H_i near the Si3N4/Al0.25Ga0.75N interface, both polar faces of Al0.25Ga0.75N, defect bound to 1 N at q = +1 and to 1 Si at q = -1, located in amorphous Si3N4 0.1 Å from interface 2 with N-polar (000-1) Al0.25Ga0.75N | HISS (remark: one site in one model; a metastable level in HSE06; the H stays a proton, with its electrons on the stack's own atoms; the same calculation in HSE06 missed its lab check) | energy of the +1/0 transition level relative to the valence-band edge of Al0.25Ga0.75N 4.03 eV | energy of the 0/-1 transition level relative to the valence-band edge of Al0.25Ga0.75N 2.95 eV
MgO (space group Fm-3m), Ga on Mg's site next to Ga on Mg's site, charge -1, spin 1/2, about C2h symmetry, nucleus: Mg with 6 O at 2.01 to 2.12 Å, 4.24 Å from the atom with the most spin, mean of 4 alike | r2SCAN on HSE06 geometries (remark: this charge is never the stable one) | C_Q(²⁵Mg) -4.47 MHz | ∫(ρ↑ − ρ↓) dV over the atom's Voronoi cell 0.004 electrons
bare monoclinic HfO2(001), C atom (in C4F4; bonded to F and C, and to O of the surface) of reacted hexafluorobutadiene (split into C4F4 (on Hf and O) and 2 × F (on Hf)), coverage 0.95 per nm² | r2SCAN ΔSCF on r2SCAN+rVV10 geometries (remark: not checked against measurements; the surface is metastable, as it has a lower form; other products may be lower) | initial-state C 1s binding energy shift with respect to C bound to 2 F and another C in gaseous C4F6 1.27 eV
monoclinic ZrO2 (space group P21/c), O_i–Ta_Zr, charge 0, spin 1/2, about C1 symmetry, nucleus: O with 3 Zr at 2.06 to 2.12 Å, 4.4 Å from the atom with the most spin | DD-PBE0 on HSE06 geometries (remark: this charge is never the stable one) | a_iso(¹⁷O) -5.37 MHz | ¹⁷O anisotropic HFCC A_aniso (A∥ = A_iso + 2A_aniso) -3.14 MHz | electric quadrupole interaction constant eQV_zz/h of O-17 -0.79 MHz | ∫(ρ↑ − ρ↓) dV over the atom's Voronoi cell 0.018 electrons
a-GaZnO (Ga:Zn = 1:5), O atom (neighbours Ga at 1.87 Å (which has 4 O), Zn at 1.96 Å (4 O), Zn at 2.02 Å (3 O), Zn at 2.26 Å (4 O); 2.62 Å from the defect) at an O vacancy (charge 0; the missing O was bonded to 1 Ga and 2 Zn; nearest metals Ga at 1.5 Å, Zn at 1.5 Å, Zn at 1.8 Å, Ga at 3.1 Å and Zn at 3.2 Å), broadening width 1 eV, energies corrected to reproduce the experimental peak in ZnO | LAK with a full core hole on r2SCAN geometries (remark: not checked against measurements; a learned potential made the glass) | O K-edge absorption cross section at the 1st of 2 peaks 1.06 Mb | X-ray absorption cross-section σ at the 2nd of 2 O K-edge peaks 0.50 Mb
α-cristobalite SiO2(101) slab bearing 4.9 single silanols (≡Si-OH) per square nanometer of surface, band of the rock of CH3 bonded to Si (the highest in wavenumber of 3 such; 3 modes per cell) at the reacting site before the step O-SiMe3* + Si2Cl6 → O-Si(SiCl3)Cl2* + SiMe3Cl (earlier: SiMe3(NMe2) binds at O-H and loses NMe2 as HNMe2; SiCl3 = trichlorosilyl), 1.6 nm² surface cell | r2SCAN+rVV10 (remark: such values missed their lab check in r2SCAN+rVV10) | min. harmonic freq. in the band 852 cm-1 | position of the band's highest-lying mode in the harmonic approximation 875 cm-1 | harmonic infrared absorption frequency for surface-normal polarisation 875 cm-1 | IR frequency in the harmonic approximation, with the E-field along the surface 855 cm-1
amorphous phase of In-Ga-Zn-O with 1:2:1 cation stoichiometry, O atom (bonded to 3 Ga; 3.26 Å from the defect) at interstitial H (charge -1; as a hydroxyl; nearest metals Ga at 2.4 Å, Ga at 2.5 Å, In at 3.1 Å, Ga at 3.3 Å and Ga at 3.3 Å) | HSE06 on r2SCAN geometries (remark: such values missed their lab check; a learned potential made the glass; metals trap two of the electrons, and in HSE06 such forms are almost never as stable as charge +1; includes a lasting rearrangement of the glass) | ¹⁷O quadrupolar coupling constant C_Q 6.12 MHz
amorphous phase of In-Ga-Zn-O with 2:3:1 cation stoichiometry, Zn atom (bonded to 4 O; 3.39 Å from the defect) at an O vacancy holding one H (charge -1; as H on metal; the missing O was bonded to 1 In and 2 Ga; nearest metals In at 1.8 Å, Ga at 1.8 Å, Ga at 2.4 Å, Zn at 2.8 Å and In at 2.9 Å) | r2SCAN meta-GGA (remark: such values missed their lab check; a learned potential made the glass; metals trap two of the electrons, and in HSE06 such forms are almost never as stable as charge +1; the sign means little, as η is near 1) | ⁶⁷Zn quadrupole coupling constant (C_Q) -18.6 MHz | EFG asymmetry parameter η 0.94
aluminum nitride AlN, Ta_Al, charge +1, spin 1/2, about Cs symmetry, nucleus: Al with 4 N at 1.88 to 1.91 Å, 3.26 Å from the atom with the most spin | r2SCAN on HSE06 geometries (remark: the isotropic part lacks core polarization) | ²⁷Al isotropic hyperfine coupling constant 28.4 MHz | axial part b of the aluminum-27 hyperfine interaction (A∥ = A_iso + 2b) 2.28 MHz
A-La2O3, N_O–Ge_La, ground-state configuration in each charge state | HSE06 hybrid DFT (remark: not checked against measurements) | formation energy relative to the unstrained crystal at -1.5% hydrostatic volume strain, defect charge 0 -10 meV | formation energy relative to the unstrained crystal at +1.5% hydrostatic volume strain, defect charge 0 -10 meV | change in defect formation energy at -2% biaxial strain in the (001) plane for charge state 0 -389 meV | change in defect formation energy at +2% biaxial strain in the (001) plane for charge state 0 229 meV | strain-induced shift in formation energy for the lowest-energy defect orientation, uniaxial stress along [100], -1% strain, q = 0 -31 meV | strain-induced shift in formation energy for the lowest-energy defect orientation, uniaxial stress along [100], +1% strain, q = 0 22 meV
Ir(111)-(2×2)-O (θ = 1/4, fcc sites), Cl atom (bonded to Ga, and to Ir of the surface) of intact adsorbed GaCl3, 0.98 nm⁻² coverage | r2SCAN on r2SCAN+rVV10 geometries (remark: at best metastable, as a reacted form is lower) | Cl Bader charge (ground state) -0.47 e | QTAIM charge of Cl in the presence of the core hole, including the hole's charge 0.04 e | adsorbate's uptake of Bader electrons in response to core ionisation (overstates the charge transfer) 0.44
interstitial H near the interface of amorphous Al2O3 on β-Ga2O3(-201), 4.2 Å into the amorphous Al2O3 from interface 2, bonded to 1 O at charge +1, bonded to 2 Al at charge -1 | HSE06 hybrid DFT (remark: one site in one model; its depth differs with its charge) | total spin magnetic moment (q = -1) 0.00 Bohr magnetons | shortest bond distance from the H atom, to a neighbouring Al, charge state -1 1.647 angstrom | IAO atomic charge of H for the defect in charge state -1 -0.28 e
bare Rh(111), band of the in-plane vibration of H bonded to three Rh (the higher in wavenumber of 2 such; one mode per cell) at the reacting site after the step H2O → OH* + H* (H2O dissociates at a bond to H), 1.0 nm² cell | r2SCAN+rVV10 (remark: such values missed their lab check in r2SCAN+rVV10; the product may have lower forms) | ω_harm 800 cm-1 | harmonic vibrational frequency upon H-to-D isotopic substitution 566 cm-1
gaseous Pt(CH2CHCH2)2(C2H5)I | ωB97X-D3(BJ) | dipole moment μ 5.75 D
diamond cubic Si (space group Fd-3m), Al on Si's site next to interstitial O, net spin 1 μB at charge 0 and 0 μB at charge -1 | HISS (remark: one charge is never the lowest (negative U); from an extrapolated curve; such values missed their lab check) | reorganization energy in charge state 0, from the optimized geometry of charge state -1 0.25 eV | electron–phonon coupling strength (Huang–Rhys factor) in charge state 0, from the geometry of charge state -1 10
β-Si3N4(0001) terminated with 6.0 NH2 and 6.0 NH groups per nm², reaction N-H* + YCp3 → N-Y(C5H5)2* + CpH (first ligand exchange), cell area 1.50 nm² | rev-vdW-DF2//r2SCAN+rVV10 (remark: not checked against measurements) | binding energy of the reactant to the surface (negative if bound) -0.91 eV | energy of the separated products relative to the separated reactants 0.65 eV | net energy change from isolated reactants to isolated products at the most favorable site examined 0.38 eV | ΔE_rxn from separated reactants to products still adsorbed on the surface 0.05 eV | volatile by-product desorption energy 0.60 eV
amorphous phase of In-Ga-Zn-O with 2:1:3 cation stoichiometry, O atom (bonded to 1 In, 1 Ga and 1 Zn at 1.81 to 2.12 Å), non-defective cell, melt-quench realization 5 | HSE06 on r2SCAN geometries (remark: such values missed their lab check; a learned potential made the glass) | ¹⁷O quadrupolar coupling constant C_Q 4.54 MHz
orthorhombic rhodium silicide RhSi (space group Pnma), vacancy-mediated migration of Nb, substitutional on the Rh site, paired with a Rh vacancy, b < a < c setting, chemical potentials limited by the elemental phases or spontaneous vacancy formation, competing compounds neglected | RPBE on r2SCAN geometries (remark: the same calculation in r2SCAN missed its lab check; may not be converged with the cell's size; an upper bound; diffusion in real samples may be far faster) | Rh-rich activation energy for diffusion via equilibrium vacancies 4.95 eV | Si-rich activation energy for diffusion via equilibrium vacancies 3.37 eV
amorphous InGaZnO4 with 6.9 OH/nm², band of the bend of OH bonded to Mo (mixed with the torsion of OH bonded to Mo; one mode per cell) at the reacting site after the step O-MoO2Cl* + H2O → O-MoO2(OH)* + HCl (earlier: MoO2Cl2 binds at O-H and loses Cl as HCl), 1.2 nm² surface cell | DFT (PBEsol) (remark: not checked against measurements; one small patch, and a learned potential made the glass; the product may have lower forms; rough, from few k-points) | IR intensity per cell summed over both in-plane directions 81 km/mol
substitutional copper (Cu_In) near the interface in an amorphous HfO2-on-In3GaZn2O8 stack, both layers amorphous, a-In3GaZn2O8 side, 0.6 Å from interface 2, site with 6 O nearest neighbors | HISS (remark: one site in one model; includes a wider rearrangement of the stack; involves a charge at which the stack's own anions bond to each other; not converged with the cell's size) | E_t − E_v (+1/0), a-In3GaZn2O8 1.87 eV
bare Au(111) surface, band of the antisymmetric N-C stretch of CH3 bonded to N (mixed with the rock of CH3 bonded to N; one mode per cell) at the reacting site after the step SiMe3(NMe2) → SiMe3* + NMe2*, 1.2 nm² surface cell | rev-vdW-DF2 (remark: the real surface's full reconstruction is left out; the product may have lower forms) | ⟨d⟩ of the stretching bonds 1.464 angstrom
the reaction Sc(Me-amd)Cp2(g) + 4 Al(CH3)3(g) → Al3Sc(s) + AlCp(g) + 19/2 C2H4(g) + 2 HCN(g) + 5 H2(g), Me-amd: N,N'-dimethylacetamidinate | ωB97M-V with measured sublimation enthalpies and rev-vdW-DF2's formation energy of the solid (remark: this method missed its lab check) | reaction enthalpy at 298 K 12.65 eV
a-InGaO (In:Ga = 1:1), O atom (bonded to 1 In and 2 Ga; 3.05 Å from the defect) at interstitial H (charge +1; as a hydroxyl; nearest metals Ga at 2.5 Å, In at 2.6 Å, Ga at 2.6 Å, Ga at 2.7 Å and In at 2.8 Å) | r2SCAN meta-GGA (remark: such values missed their lab check; a learned potential made the glass; includes a lasting rearrangement of the glass) | ¹⁷O quadrupolar coupling constant C_Q 5.79 MHz | EFG asymmetry parameter η 0.34
initial complex formed between Sn(CH3O)(CH3)3 and CH3OH in the gas phase before protolytic cleavage to Sn(CH3O)2(CH3)2 and CH4, 2S+1 = 1 | r2SCAN-D4//ωB97X-D3(BJ) (remark: not checked against measurements) | enthalpy relative to the separated reactants at 298 K -34.7 kJ mol⁻¹